Calculations on the Ga_{Pt} defect in Rb₃PtH₅ (No. 127) (1 in 4) with HSE06 yield a unit cell dimension a of 8.030 angstrom, a cell parameter along the c axis of 5.916 angstrom, an average bond length at the dopant site (4 nearest neighbors) of 1.596 angstrom and a ΔV_atom/V_atom of 4.618 %.
With r2SCAN, we obtain for AlPt₂₇Pd₄ (No. 221) a unit cell dimension a of 7.856 angstrom.